Formula  Space group  System  Theory  Remark  Result
SrPt2SnAs  P21/m, No. 11  (100)-oriented surface, 9.1 Å film  DFT-r2SCAN  -  near-Fermi-level density of states (DOS, window half-width ≈ 0.2 eV) 0.508 states/eV per atom
LiCa3SbO6  R-3c  Ge substituting for Sb, 1 in 4  DFT-PBEsol  -  total spin moment per cell 1 Bohr magnetons; maximum site-projected spin moment 0.100 Bohr magnetons
barium metavanadate  C2/m, No. 12  (010)-oriented surface, 5.6 Å film  DFT-HSE06  doubtful: it includes the strain energy of another functional's geometry  surface energy σ 0.14 J/m²
niobium(IV) selenide  P-6m2, No. 187  Nb-site Ir (Ir_{Nb}) (site 1 of 3), 1 in 12  GFN1-xTB (tight binding)  -  near-Fermi-level density of states (DOS, window half-width ≈ 0.4 eV) 0.927 states/eV per atom